Calculated properties

amorphous SiO2 with 4.1 OH per nm², reaction [C5H15N2Si]* + Ru(tmm)(CO)3 → [C5H15N2Si]Ru(tmm)(CO)2* + CO (Ru(tmm)(CO)3 = tricarbonyl(trimethylenemethane)ruthenium) at a full inhibitor layer of tris(dimethylamino)(methyl)silane (bound by SiMe(NMe2)3 + H* → SiC5H15N2* + C2H7N; 1.4 per nm²), 1.45 nm² cell by r2SCAN+rVV10 (remark: an unconfirmed saddle; one patch of a glass that a learned potential made; the slab has a lower form) => Ru–N distance between the reacting atoms in the transition state 2.98 angstrom, Ru–C distance between the reacting atoms in the transition state 2.72 angstrom
clean (100)-oriented TiN surface, reaction [C6H6N]* + Ru(dmbd)(CO)3 → [C6H6N]Ru(dmbd)(CO)2* + CO (Ru(dmbd)(CO)3 = tricarbonyl(2,3-dimethylbutadiene)ruthenium) at a full inhibitor layer of aniline (bound by aniline → C6H6N* + ½ H2; 4.5 per nm²), less one molecule per cell,, lateral cell area: 1.78 nm² by r2SCAN+rVV10 (remark: an unconfirmed saddle) => Ru–N distance between the reacting atoms in the transition state 2.32 angstrom, Ru–C distance between the reacting atoms in the transition state 2.66 angstrom